DFT results

Formula; Symmetry; Case; Functional; Remark; Result; observed
orthorhombic CoCu3; Pmmm, No. 47; (001)-plane biaxial strain: +3%, cell clamped out of plane; GGA-PBEsol; -; net moment 0.38 μB per atom; -
monoclinic Li3Cr2FeO6; C2/m, No. 12; -; r2SCAN meta-GGA; -; net moment 0.00 μB per atom; -
monoclinic Li2V4O11; C2/m, No. 12; -; r2SCAN meta-GGA; -; largest spin moment on one atom 0.000 μB; -
orthorhombic MnZn3Cr8O16; C222, No. 21; -; PBE+U; -; "lattice constant a 8.471 Å; lattice constant b 8.518 Å; lattice constant c 8.523 Å"; -
ordered GeS0.5Se0.5; -; 2D form, biaxial in-plane strain ε = +1.5%; HSE06 hybrid DFT; -; electron affinity 3.16 eV; -
cubic diamond (carbon); -; (001)-plane biaxial strain: +3%, cell clamped out of plane; GGA-PBEsol; -; "lowest optical phonon at the zone centre (negative if imaginary) 1221 cm⁻¹; mean electronic relative permittivity 5.975; long-wavelength refractive index (mean over directions) 2.444; birefringence (extraordinary less ordinary index) -0.070"; "unstrained C (diamond, Fd-3m): electronic permittivity 5.7 (from n squared), refractive index 2.417 (average index); unstrained C (graphite, P63/mmc): size of the birefringence 0.5 (single crystal)"
monoclinic MnCoOS; Cm, No. 8; +2% [010] uniaxial strain, lateral dimensions fixed; GGA-PBE; -; net moment 0.00 μB per atom; -
hexagonal Ca3SSe2; P-6m2, No. 187; ordering with P-6m2 symmetry, 25% of pairs unlike; GGA-PBE; -; volume 25.7 Å³ per atom; -
tetragonal barium iron niobate (Ba2FeNbO6); P4/mmm, No. 123; -; GGA-PBE; -; net moment 0.43 μB per atom; -
orthorhombic PbZn2SeTe2; Imm2, No. 44; -; MACE-MPA-0 (machine-learned potential); -; energy of formation -0.42 eV per atom; -
HfNbS4; -; 2D form, in the unit cell of HfNbSe4; MS2; -; work function 5.45 eV; -
MoSeTe; -; 2D form, biaxial in-plane strain ε = +0.75%; GGA-PBEsol; -; "energy relative to the unstrained cell 1.307 meV/atom; mean in-plane stress, positive in tension 0.981 N/m"; -
orthorhombic In3As2Sb; Imm2, No. 44; -; PET-OMat-S (machine-learned potential); -; volume 31.8 Å³ per atom; -
tetragonal LiBeP; P4/nmm, No. 129; -; WC; -; calculated band gap 1.15 eV; -
orthorhombic Ni3Cu3Sn2; Pmm2, No. 25; +3.6% strain applied along the [001] axis; SevenNet-0 (machine-learned potential); -; "energy relative to the unstrained cell 3.671 meV/atom; uniaxial stress, positive in tension 2.293 GPa"; -
tetragonal Ru2Si5; P4/mmm, No. 123; -; MACE-MPA-0 (machine-learned potential); without LO-TO splitting; top optical phonon 472 cm⁻¹; -
NbMoPt6; P-6m2; +1% uniaxial strain along [0001]; rev-vdW-DF2; -; "density of states within about 0.2 eV of the Fermi level 0.600 states/eV per atom; energy relative to the unstrained cell 1.597 meV/atom; uniaxial stress, positive in tension 3.337 GPa"; -
InGa2AlO6; R3; -; GGA-PBEsol; doubtful; hole mass (harmonic mean over directions) 1.587 m_e; -
trigonal ZrSnS3Se; P3m1, No. 156; -; LAK; -; calculated band gap 0.43 eV; -
aluminum monosulfide (AlS); -; 2D form, in the unit cell of GaS; r2SCAN meta-GGA; -; lowest optical phonon at the zone centre (negative if imaginary) 90.15 cm⁻¹; -
tetragonal PbTiO3; P4mm; +2% biaxial strain in the (001) plane; GGA-PBEsol; -; calculated smallest direct gap 1.838 eV; -
monoclinic thallium carbonate (Tl2CO3); C2/m, No. 12; biaxially strained by +3% in the (010) plane; GGA-PBEsol; -; volume 17.5 Å³ per atom; -
cubic FePbGeTaO6; F-43m, No. 216; -; WC; -; volume 12.4 Å³ per atom; -
K4ZnHgCl8; Pm; -; r2SCAN meta-GGA; -; energy of formation -1.74 eV per atom; -